Computed values

rev-vdW-DF2 run on hcp copper [P63/mmc], started as P-3m1 (remark: doubtful: it includes the strain energy of another functional's geometry) finished: E − E_hcp = 0.010 meV/atom
LDA run on Ti [Im-3m] (remark: doubtful: it includes the strain energy of another functional's geometry) finished: E − E_hcp = 90.95 meV/atom
EAM (force field) run on elemental ruthenium [Fm-3m] finished: E − E_hcp = 152.2 meV/atom